First-principles data

formula & symmetry & system & functional & density of electronic states g(E) within roughly 0.4 eV on either side of the Fermi level [states/eV per atom] \\
\hline
titanium tin platinum selenide TiSnPt$_2$Se$_8$ & P3m1, #156 & Sb$_{\mathrm{Sn}}$, 1 in every 4 substituted & r2SCAN+SOC & 0.235 \\